Relaxed structures from a DFT study of Pt on Al's site in ScAl7N8 (Cm)

They can include metastable forms and reference structures, such as a clean host or a free molecule. Learned potentials proposed many of the starting structures, and made any amorphous part.

A periodic cell (Al27N32PtSc4, net moment 3 μB), relaxed in DD-RSH-CAM:
64
Lattice="-5.0116 6.3218 5.4805 5.0116 6.3218 -5.4805 -5.0257 6.3218 -5.484" pbc="T T T"
Al 0.019 11.042 -8.195
N -0.643 9.476 -7.412
Al -2.525 9.475 -7.324
Al -2.448 12.642 -7.307
N -0.54 12.642 -7.302
Al -2.525 15.809 -7.324
N 2.241 6.32 -5.469
Al -4.99 9.479 -5.458
N -3.051 9.488 -5.473
Sc -0.009 9.457 -5.483
N 2.059 9.468 -5.475
Sc -5.026 12.642 -5.461
N -2.961 12.642 -5.485
Al -4.99 15.806 -5.458
N -3.051 15.796 -5.473
Al -2.464 11.073 -4.551
Al -2.464 14.211 -4.551
Al -2.538 7.887 -4.525
Al 2.599 7.941 -4.517
N -5.565 8.003 -4.477
N -5.614 10.957 -4.521
N -0.584 11.14 -4.517
N -5.614 14.327 -4.521
N -5.565 17.281 -4.477
N -0.678 7.903 -4.389
Al -4.995 11.014 -2.773
Al 0.027 11.072 -2.757
Al -4.995 14.27 -2.773
N -3.096 4.726 -2.696
Al 0.028 4.755 -2.686
N 1.938 4.752 -2.725
Al -4.992 7.92 -2.714
N -3.096 7.915 -2.696
Al 0.028 7.886 -2.686
N 1.938 7.888 -2.724
N -3.081 11.047 -2.735
N -3.081 14.237 -2.735
N -5.616 12.642 -2.021
N -0.597 12.642 -1.976
N -0.621 6.32 -1.901
N -5.655 9.486 -1.932
Al -2.469 12.642 -1.886
N -0.529 3.143 -1.811
Al -2.44 3.155 -1.819
Al -2.511 6.32 -1.829
Al -2.439 9.486 -1.819
N -0.528 9.497 -1.811
Al -7.513 12.642 -1.849
Al -4.99 6.32 0.027
N -3.037 6.32 0.023
Sc -5.021 9.505 -0.003
N -2.952 9.494 0.006
N -8.009 12.642 -0.01
Pt -4.922 12.642 -0.031
Sc -0.061 12.642 -0.012
Al -2.468 4.721 0.939
Al -2.468 7.92 0.939
N -5.596 7.822 0.963
Al -2.412 11.021 0.964
Al -7.55 11.075 0.955
N -5.689 11.059 1.091
N -3.088 4.74 2.743
Al -4.984 7.89 2.724
N -3.088 7.9 2.743
